Computed values

AlGaOs (#43) / r2SCAN / average volume per atom: 14 Å3/atom
VCr3Si8 (P4/mmm), (111) surface / r2SCAN / vacuum work function: 5.0 eV
Sr3Cr2O7 (I4/mmm) / r2SCAN+U / total magnetic moment per atom: 0.0 μB/atom
Al4CoFe (#141) / r2SCAN / D_calc: 4.89 g/cc / energy relative to the most stable decomposition products: 8 meV/atom / cohesive energy: 4.30 eV per atom / DOS at EF: 0.17 per eV per atom